Computed values

formula; symmetry; functional; result
BaZn3P3; Pm-3n; DFT (r2SCAN); cell volume per atom 21.4 Å³/atom
KMn(SO4)2; P-1; r²SCAN+U; "Curie temperature (Tc) 5.1 K; magnetic ordering temperature in the mean-field approximation 11 K; Curie-Weiss temperature θ_CW 11 K; magnon bandwidth W 2.2 meV"
SrPtIrO6; P312; DFT (r2SCAN); "critical temperature for antiferromagnetic order 113 K; magnetic ordering temperature in the mean-field approximation 152 K; Curie-Weiss temperature θ_CW 95 K; magnon bandwidth W 37 meV; spin-wave velocity along the fastest direction 6.1 km/s; velocity of the slowest spin waves 4.0 km/s"
Ca-Pt-Al compound Ca3Pt4Al4; I-43m, cubic; DFT (r2SCAN); incompressibility 88 GPa
Na4CaH6; Cmcm; DFT (r2SCAN); "electron effective mass along the b axis 0.35 m_0; electron effective mass along the a axis 0.91 m_0; m_e* along c 2.2 m_0"
Ba-Sr-Pt compound Ba14SrPt; Amm2, orthorhombic; DFT (r2SCAN); Fermi-level density of states g(E_F) in the presence of SOC 1.03 per eV per atom
Sr16Fe16O43 (strontium iron oxide); P-1, triclinic; r²SCAN+U; "shortest Fe–O distance 1.82 Å; shortest Sr–O distance 2.48 Å"
RbKAs3; Fmmm; r²SCAN+rVV10; "zz component of the Rb electric-field-gradient tensor in its principal axis system 2.78 ×10²¹ V/m²; asymmetry parameter η of the Rb EFG tensor 0.44; absolute value of the nuclear quadrupole coupling constant of rubidium 8.98 MHz; maximum rubidium nuclear quadrupole resonance (NQR) frequency 4.63 MHz; zz component of the K electric-field-gradient tensor in its principal axis system 1.08 ×10²¹ V/m²; asymmetry parameter η of the K EFG tensor 0.05"
TeSe; Cmcm; r²SCAN+rVV10; Fermi-level density of states g(E_F) in the presence of SOC 0.53 per eV per atom
NaCd4P3 (sodium cadmium phosphide); R-3m, rhombohedral; DFT (r2SCAN); zz component of the Na electric-field-gradient tensor in its principal axis system 0.00 ×10²¹ V/m²
monoclinic CoGe; C2/m, monoclinic; DFT (r2SCAN); "Re ε_r at 633 nm wavelength 1.8; imaginary part of the dielectric function at 633 nm 16"
CuV(PO4)2; P2_1/m, monoclinic; DFT (r2SCAN); "hydrostatic pressure coefficient of the energy gap -22.6 meV/GPa; calculated V(dE_g/dV) 1.09 eV; calculated derivative of the smallest direct gap with respect to ln V 0.97 eV; relative change in magnetic moment per unit volumetric strain, (dM/M)/(dV/V) -0.01; bulk modulus B 48.3 GPa"